| Compound | Symmetry | Case | Functional | Result |
|---|---|---|---|---|
| bixbyite In2O3 | Ia-3 | N on O's site, charge 0, spin 1/2, about C1 symmetry | HSE06 | total net spin on indium atoms 0.00 electrons; total net spin on nitrogen atoms 0.83 electrons; total net spin on oxygen atoms 0.17 electrons |
| indium phosphide | - | In self-interstitial (Inᵢ), defect charge +2, electron spin 1/2, local symmetry close to Td | PBEsol on HSE06 geometries | total net spin on indium atoms 0.53 electrons; total net spin on phosphorus atoms 0.47 electrons |